According to PBEsol at r²SCAN's lattice, a vacancy of N next to interstitial H in β-Si3N4 (P63/m) (charge -3, Cs symmetry, local vibrational mode: the highest of 2, mainly a stretch of Si-H) has a harmonic wavenumber of 1642 cm-1.

At the HSE06-D3(BJ) level, the band of the antisymmetric N-H stretch of weakly hydrogen-bonded NH2 bonded to Si (7 modes per cell) at the reacting site before the step N-H* + HfCl4 → N-HfCl3* + HCl on α-cristobalite SiO2(101) with a surface NH2 density of 4.9 nm⁻² (1.6 nm² cell) (remark: such values missed their lab check in r2SCAN+rVV10; one of several forms of this termination) shows a harmonic wavenumber (intensity-weighted mean) of 3640 cm-1.

According to r²SCAN+rVV10, the band of the Hf-Cl stretch of Cl bonded to Hf (the higher in wavenumber of 2 such; one mode per cell) at the reacting site after the step HfCl4 → HfCl3* + Cl* on adsorbate-free Si(100) with tilted dimers in a p(2×2) arrangement (1.2 nm² cell) (remark: the product may have lower forms) has a harmonic wavenumber of 392 cm-1.

According to RPBE at r²SCAN's lattice, a vacancy of Si next to interstitial H in 4H-SiC (P63mc) (4H polytype, charge -3, Cs symmetry, local vibrational mode: the 3rd highest of 3 found about its light atoms, a bend or wag of H across its bond to C) (remark: further local modes may be missing) has a harmonic wavenumber of 991 cm-1.

At the rev-vdW-DF2 level, the band of the bend of OH bonded to two Al (the highest in wavenumber of 3 such; 5 modes per cell) at the reacting site before the step O-H* + MoF6 → O-MoF5* + HF on hydroxylated α-Al2O3(0001), with 15.3 bridging OH per nm² (1.4 nm² cell) (remark: such values missed their lab check in r2SCAN+rVV10) shows a harmonic wavenumber (intensity-weighted mean) of 929 cm-1.

At the PBEsol at r²SCAN's lattice level, an interstitial hydrogen atom paired with an interstitial fluorine atom in monoclinic HfO2 (charge +1, C1 symmetry, local vibrational mode: the highest of 3, mainly a stretch of O-H) shows a harmonic wavenumber of 3318 cm-1.

According to r2SCAN, an interstitial hydrogen atom paired with the carbon self-interstitial in diamond (C) (charge +1, Cs symmetry, local vibrational mode: the 2nd highest of 6 found about its light atoms) has a harmonic wavenumber of 1887 cm-1, a harmonic wavenumber (D in place of the defect's H) of 1862 cm-1, a harmonic wavenumber (¹³C in place of ¹²C at the defect's C) of 1875 cm-1 and a harmonic wavenumber (¹³C in place of ¹²C at a C 1.30 Å from the defect's C) of 1868 cm-1.

According to PBEsol, the band of the bend of GeH bonded to three Ge (4 modes per cell) at the reacting site after the step Ge-H* + MoO2Cl2 → Ge-MoO2Cl* + HCl on Ge(100)-(2×1), with one H on each dimer atom (1.3 nm² cell) (remark: the product may have lower forms) has a harmonic wavenumber (intensity-weighted mean) of 523 cm-1.